DFT-r2SCAN run on Mg₂PdSn in Pmmn, 119Sn Mössbauer resonance finished: δ(Sn) relative to CaSnO₃ or SnO₂ = 1.94 mm/s, tin quadrupole splitting Δ = -0.45 mm/s, main component Vzz of the EFG tensor at Sn = 5.29 ×10²¹ V/m², Sn quadrupolar asymmetry parameter ηQ = 0.32